First-principles data

formula  space group  functional  result
Sc3MgPd4  I4/mmm  r2SCAN  interband part of Im ε(ω) at a photon energy of 3 eV 6.1; interband part of Im ε(ω) at a photon energy of 5 eV 12
LiN  Immm  r2SCAN  bulk modulus K 69 GPa